First-principles data

According to r2SCAN, C15 LuCo$_2$ has an energy of antiparallel relative to parallel spins with identical cell and atomic positions of 86.5 meV per magnetic atom, a Δ(E$_{AFM}$ − E$_{FM}$) per +1% volumetric strain of -0.83 meV per magnetic atom, a volume expansion with ferromagnetically aligned spins relative to antiferromagnetically aligned spins of -0.48 % and a moment magnitude with parallel spin alignment relative to that with antiparallel alignment of 1.06.